Calculated properties

clean monoclinic HfO$_2$(001) surface, surface Hf atom (bonded to 5 O, and to O of the adsorbate; 0.8 Å below the adsorbate-free surface's top heavy atom) beside intact adsorbed MeOH, coverage = 0.95/nm2 | r2SCAN ΔSCF on r2SCAN+rVV10 geometries (remark: its lab check passed, but had no case like this; the surface is metastable, as it has a lower form; at best metastable, as a reacted form is lower; less sure for a transition metal in a compound) | Hf 4f7/2 CLS relative to the substrate component: 0.11 eV | initial-state contribution to the Hf 4f7/2 core-level shift relative to the substrate peak: -0.06 eV | Hf 4f7/2 final-state shift vs. the substrate line: 0.17 eV